Simulation summary

hexagonal BaCuSn (#187), lattice parameters set to BaAuSn values by MVS => density of states within about 0.2 eV of the Fermi level 0.657 states/eV per atom, mean Fermi velocity 4.387 10⁵ m/s